- Zr₂Mg₃ in #166, Cd incorporated on the Mg sublattice (Cd_Mg) (next to 9 Mg and 3 Zr), x_Cd = 3.7%: r2SCAN meta-GGA D(E) averaged from about 0.4 eV below to about 0.4 eV above E_F 0.704 states/eV per atom
- CrAgTe₂ in #166, (112̄0) surface, film 5.9 angstroms in thickness: MGGAC D(E) averaged from about 0.2 eV below to about 0.2 eV above E_F 0.189 states/eV per atom, electron spin polarization in an energy window around E_F 98.55 %, highest spin moment of any atom 3.621 μ_B
- GaRuZrSc in #99: optPBE-vdW D(E) averaged from about 0.4 eV below to about 0.4 eV above E_F 0.439 states/eV per atom
- ordered In₀.₅Ga₀.₅As, film with its surfaces parallel to the (110) planes, approx. thickness 8 Å, Sb instead of the outermost As: HSE06 hybrid DFT ionisation energy 4.8 eV